Simulation summary

1. LaAuPd2 (space group R3m), on the lattice of LaAuCu2: DFT (r2SCAN) electronic density of states near the Fermi level (within about 0.2 eV) 0.557 states/eV per atom, Fermi-surface average of v$_{F}$ 3.844 10⁵ m/s
2. NiRu$_{2}$W (space group P4/mmm, tetragonal), -1% uniaxial strain along [001]: DFT (r2SCAN) lattice parameter a 3.836 Å, lattice parameter c 3.607 Å, crystal density 13.91 g/cc, mean nearest-neighbor separation 2.633 Å, shortest Ru nearest-neighbour distance 2.633 Å, maximum first-shell Ru–neighbour separation r$_{max}$ 2.712 Å